Simulation summary

When a film, in (10-10) orientation, of MgZrAl (slab thickness of about 14 Å, indexed in the ordered cell, Al atoms nearest the surface replaced with Ga) is calculated with HSE06 hybrid DFT, the calculated band gap E_g is 0.0 eV.